r²SCAN predicts that the Te–H complex (Te_P–H_i) in zinc-blende GaP (charge 0, C3v symmetry, local vibrational mode: the highest of 2, mainly a stretch of Ga-H) (remark: the cell may be too small; the neighbours' giving way would lower it by roughly 1%) has a 1D anharmonic fundamental frequency along this mode of 1621 cm^-1, a first overtone ν_02 (anharmonic) of 3187 cm^-1, an anharmonic fundamental wavenumber with deuterium substituted for hydrogen of 1164 cm^-1, a ν(H)/ν(D) (anharmonic) of 1.393 and a (ν_anh − ν_harm)/ν_harm of -3.5 %.

r²SCAN gives the N–H complex (N_O–H_i) in theta-Al2O3 (charge 0, at a 3-fold site of O, Cs symmetry, local vibrational mode: the highest of 2, mainly a stretch of N-H) a 1D anharmonic fundamental frequency along this mode of 3415 cm^-1, a first overtone ν_02 (anharmonic) of 6694 cm^-1, an anharmonic fundamental wavenumber with deuterium substituted for hydrogen of 2515 cm^-1, a ν(H)/ν(D) (anharmonic) of 1.358 and a (ν_anh − ν_harm)/ν_harm of -3.8 %.